DFT results

Calculations on N on Se's site in LaCuOSe in P4/nmm (in the growth that favours it most) with r²SCAN with HSE06 band edges yield a charge-state +1 formation energy (E$_F$ at the VB maximum) of 3.75 eV, a charge-state 0 formation energy (E$_F$ at the VB maximum) of 3.69 eV and a charge-state -1 formation energy (E$_F$ at the VB maximum) of 4.57 eV.
With r²SCAN with HSE06 band edges, we obtain for Ca-site La (La$_\text{Ca}$) in SrCa(CO$_3$)$_2$ in Pmc2$_1$ (remark: further charges may be stable) a zero-phonon energy for hole capture at a centre of charge -1 of 5.04 eV, a relaxation energy for hole capture in charge state -1 of 1.71 eV, a mean phonon energy of the q → q + 1 hole-capture transition with q = -1 of 100 meV, a HR factor S, lower limit (h⁺ capture, charge state -1) of 17.0, a classical hole capture barrier from the configuration coordinate diagram (initial charge -1) of 1.63 eV and a peak emission energy E$_{em}$ for hole capture at charge -1 (if radiative) of 3.33 eV.
Calculations on an interstitial H atom (H$_\text{i}$) in BaIn$_2$O$_4$ in P2$_1$/c (in the growth regime where the defect forms most readily) with r²SCAN with HSE06 band edges yield a defect formation energy E^f for a mid-gap Fermi level of -0.35 eV.
With HSE, we obtain for the (10$\bar{1}$1) facet of BaAl$_2$Si$_2$O$_8$ in P$\bar{3}$ (AlO termination above O, from the bulk band edges) a valence band maximum below the vacuum level of 8.67 eV.